Calculated properties

Calculations on hexafluorobutadiene adsorbed on Ge(100)-(2×1), with one OH and one H on each dimer, and every OH on the same side of the row (coverage 0.78 per nm², reacted: C4HOF6 (with OH from the surface, on Ge)) with HSE06-D3//r2SCAN+rVV10 (remark: not checked against measurements; other products may be lower) yield a reactive chemisorption energy, gas-phase reference (negative = exothermic) of -1.46 eV. With rev-vdW-DF2//r2SCAN+rVV10, we obtain for Ta(NtBu)(NEt2)3 adsorbed on hydroxylated β-Ga2O3(010), with 5.8 terminal OH and 5.8 bridging OH per nm² (coverage 0.49 per nm², reacted: TaC16H40N4 (with H from the surface, on O)) (remark: not checked against measurements; other products may be lower) a reactive chemisorption energy, gas-phase reference (negative = exothermic) of -1.62 eV.